Compound & Space group & System & Method & Plasma energy of the free electrons [eV] \\
\hline
Zr$_{2}$Se$_{3}$ & #12 & - & r2SCAN, from the optical spectrum & 3.72 \\
Sb3SiSe6 & R3 & wavelength: 1400, thickness: 10 & r2SCAN, from the optical spectrum & 1.95 \\
ZnSc$_{2}$N & #63 & - & r2SCAN, from the optical spectrum & 2.91 \\
CuLa$_{2}$Sb$_{4}$ & #115 & - & r2SCAN+rVV10, from the optical spectrum & 4.45 \\
HfSeI & Pmmn & - & r2SCAN, from the optical spectrum & 3.83 \\
Sc3ReO & R-3c & - & r2SCAN, from the optical spectrum & 3.05 \\
dicobalt germanide (Co$_{2}$Ge) & #62 & - & r2SCAN, from the optical spectrum & 3.31 \\
Nb$_{3}$TiC$_{4}$ & #65 & wavelength: 555, thickness: 200 & PBEsol, from the optical spectrum & 6.38 \\
Sc$_{5}$Sb$_{4}$S & #166 & - & r2SCAN+rVV10, from the optical spectrum & 2.71 \\
La2YO3 & P-3m1 & - & r2SCAN, from the optical spectrum & 4.69 \\
AlPtMn & #194 & - & r2SCAN, from the optical spectrum & 6.47 \\
In$_{3}$Se$_{2}$ & #166 & - & r2SCAN+rVV10, from the optical spectrum & 3.79 \\
Ir$_{6}$Mg$_{2}$B & #225 & - & r2SCAN, from the optical spectrum & 4.61 \\
Cu$_{8}$Ge & #139 & - & r2SCAN, from the optical spectrum & 7.22 \\
BiAu$_{2}$La & #194 & - & r2SCAN, from the optical spectrum & 3.41 \\
Al$_{3}$ZnZr$_{2}$ & #166 & - & r2SCAN+rVV10, from the optical spectrum & 2.83 \\